Computed values

Crystal, Symmetry, Case, Functional, Remark, Result
an adlayer of CN on Ni/Si-terminated NiSi(111), -, 1.16 nm² cell, r2SCAN+rVV10//rev-vdW-DF2, not checked against measurements, "adsorbate formation energy, averaged over all adsorbates at 0.9/nm², with respect to CH₄(g), NH₃(g) and H₂(g) 2.24 eV; adsorbate formation energy, averaged over all adsorbates at 3.5/nm², with respect to CH₄(g), NH₃(g) and H₂(g) 2.41 eV; adsorbate formation energy, averaged over all adsorbates at 5.2/nm², with respect to CH₄(g), NH₃(g) and H₂(g) 2.50 eV; adsorbate formation energy, averaged over all adsorbates at 6.0/nm², with respect to CH₄(g), NH₃(g) and H₂(g) 2.63 eV; adsorbate formation energy, averaged over all adsorbates at 6.9/nm², with respect to CH₄(g), NH₃(g) and H₂(g) 2.73 eV"
platinum dialuminide, "Fm3̄m, No. 225", "(110) facet, fluorite-type structure, 16.7 Å slab, relaxed in the 1×1 cell, cut between atomic planes 2.09 Å apart, with Pt and Al outermost on both sides, for the outermost Pt atom", DFT (r2SCAN), -, outward displacement from the ideal bulk position -0.06 Å; lateral atomic relaxation from the bulk-truncated position 0.00 Å; Bader effective charge Q -3.12 e; closest Pt-Al contact 2.498 Å
aqueous cleavage of the Si-Si bond of SiH2(OH)-SiH2BH3⁻ (a cluster model of boron-doped silicon) by HF2⁻, -, "1 M etchant, 3 more waters treated explicitly, associative channel", DLPNO-CCSD(T)/CBS//B3LYP-D4 plus ωB97M-V/SMD solvation, this method missed its lab check; the change with temperature is unreliable; continuum solvation is poor at so high a charge, "log10 k (Eyring, per bond, k in s⁻¹, 80 °C, 1 M etchant) -10.0"
amorphous In-Ga-Zn oxide (In:Ga:Zn = 3:1:1), -, "O atom (bonded to 2 In and 1 Ga; 2.82 Å from the defect) at an O vacancy (charge 0; the missing O was bonded to 3 In; nearest metals In at 1.7 Å, In at 1.8 Å, In at 2.2 Å, In at 3.2 Å and Ga at 3.6 Å)", DFT (r2SCAN), not checked against measurements; a learned potential made the glass; with the core hole its sign may differ, "O 1s binding energy shift in the initial-state approximation, relative to the O mean in the pristine film 0.18 eV; initial-state oxygen 1s core-electron binding energy minus that of the same atom without the defect 0.13 eV"
β-Ga2O3, C2/m, "Au on Ga's site, in its lowest form at each charge", DD-r2SCAN, the supercell may bias an open shell's anisotropy; not checked against measurements, "dΔE_f/dε for (001) in-plane biaxial strain (positive in tension), q = +1, εF = 0 at the VBM -92 meV/%; formation energy change per unit tensile strain under [100] uniaxial stress, q = +1, EF at the valence band maximum 12 meV/%"
wurtzite-type GaN with boron substituted on 25% of the cation sites, -, "stress-free, Ga₃₆B₁₂N₄₈ SQS supercell, one configuration", hybrid DFT (HSE06), this method missed its lab check, computed energy gap (counting any defect levels) 3.8 eV
pristine rutile TiO₂(110), -, "surface O atom (bonded to 2 Ti, and to Hf of the adsorbate; level with the adsorbate-free surface's top heavy atom; one of 2 alike) beside the adsorbed product of the step HfCl4 → HfCl3* + Cl*, adsorbate coverage of 0.87 per nm²", r2SCAN ΔSCF on r2SCAN+rVV10 geometries, "its lab check passed, but had no case like this; the product may have lower forms", BE(O 1s) relative to E_vac of the surface prior to adsorption (single-line experimental calibration) 535.94 eV; O 1s relative binding energy (substrate line set to zero) -0.12 eV; O 1s initial-state shift vs. the substrate line -0.35 eV; final-state contribution to the O 1s core-level shift relative to the substrate peak 0.23 eV
two-HF pathway for Si–N cleavage of the silicon nitride model cluster Si(NH₂)₃-NHSiH₃ in water, -, "microsolvated by 3 additional H2O, c(preassociated etchant) = 1 mol/L, associative path", PBE0-D3(BJ)/SMD//B3LYP-D4, "this method missed its lab check; in ωB97M-V/SMD it lies below a neighboring minimum, so is no barrier from that side", Gibbs free energy change at 25 °C from the separated reactants to transition state 4 (H-transfer step) -62.1 kJ/mol
polar Pca2₁ phase of HfO₂ with 6.25 cat.% Sr and compensating vacancies on 3.12% of O sites, -, "σ = 0, Hf₃₀Sr₂O₆₂ SQS (one configuration), monodomain, direction 1 = longest axis, direction 3 = +P defined from the fluorite structure", r2SCAN+rVV10, not checked against measurements, elastic stiffness coefficient c44 (Voigt notation) 92 GPa; elastic stiffness coefficient c55 (Voigt notation) 82 GPa; elastic stiffness coefficient c66 (Voigt notation) 113 GPa
amorphous 1:3:2 indium-gallium-zinc oxide, -, "Ga atom (bonded to 5 O; to 4 O without the defect; 3.46 Å from the defect) at an O vacancy (charge +2; the missing O was bonded to 1 In and 2 Ga; nearest metals Ga at 2.2 Å, In at 2.6 Å, Ga at 3.0 Å, Zn at 3.4 Å and In at 3.5 Å)", DFT (r2SCAN), such values missed their lab check; a learned potential made the glass; includes a lasting rearrangement of the glass, ⁷¹Ga QCC (C_Q) 12.4 MHz; η (EFG) 0.29
the reaction CHOH* → HCO* + H* on Mo(110), -, -, RPBE//rev-vdW-DF2, -, energy barrier for the surface reaction from the adsorbed initial state 0.70 eV
osmium, "P6₃/mmc, No. 194", "free-standing (112̄0) nanofilm (thickness 1.1 nm), 8-atomic-layer film with current flowing along [11̄00] at 300 K", DFT (r2SCAN), "not checked against measurements; the relaxation wasn't fully converged; magnetic here, unlike the bulk, perhaps spuriously; functionals differ widely on its moments", Sharvin conductance per unit width 9.92 G₀/nm; Sharvin conductance per unit cross section GSh/A 0.701 ×10¹⁵ S/m²; per-area ballistic conductance ratio (G/A)/(G/A)_bulk 0.624; conductivity relative to bulk at the same constant relaxation time 0.230; relative contribution of the majority spin channel to the total ballistic conductance 54 %
gaseous cyclo[CH2CH2CH2CH2CH2], -, "N₂ bath gas at 100 Pa, reactant at 10 Pa", unimolecular rate theory on ωB97M-V//PBE0-D3(BJ), this method missed its lab check on main-group rates; faster routes may be missing, "log₁₀ k_uni,tot (s⁻¹), upper bound for one-step decomposition at T = 100 °C -38.2; log₁₀ k_uni,tot (s⁻¹), upper bound for one-step decomposition at T = 200 °C -26.3; log₁₀ k_uni,tot (s⁻¹), upper bound for one-step decomposition at T = 300 °C -18.5; log₁₀ k_uni,tot (s⁻¹), upper bound for one-step decomposition at T = 400 °C -13.0; lower bound on the temperature at which the total one-step unimolecular decomposition rate reaches 0.01 s⁻¹ 760 °C"
gaseous RuI2(CO)3, -, name: tricarbonyldiiodoruthenium, ωB97M-V//ωB97X-D3(BJ), "not checked against measurements; probably a little low, as the bonds to iodine come out too short", electron affinity at the fixed neutral geometry 2.52 eV; anion vertical electron detachment energy (VEDE) 3.19 eV
clean Ru(0001), -, "reaction RuCpEt(CO)2 → Ru(C5H5)Et(CO)* + CO* (RuCpEt(CO)2 = dicarbonyl(cyclopentadienyl)(ethyl)ruthenium) at a full inhibitor layer of acetic acid (bound by AcOH → C2H3O2* + ½ H2; 7.6 per nm²), supercell area 1.57 nm², p_gas = 10 Pa", transition-state theory on r2SCAN+rVV10, "not checked against measurements; a surface atom is drawn up, over an unknown barrier; from a constrained structure, not a true saddle; the final products' energy is unknown; the top may be a constrained point on the way into the layer; with estimated vibrations", "log10 of the site-normalized net reaction rate in s⁻¹ at 150 °C, with competing channels neglected -59.6; log10 of the site-normalized net reaction rate in s⁻¹ at 250 °C, with competing channels neglected -48.8; log10 of the site-normalized net reaction rate in s⁻¹ at 350 °C, with competing channels neglected -41.4"
HSS + H⁺ + 2e⁻ channel in the electron ionization of gas-phase H₂S₂, -, parent molecule: disulfane, PBE0-D3(BJ)//ωB97X-D3(BJ), not checked against measurements, thermochemical threshold Eth(0 K) 16.60 eV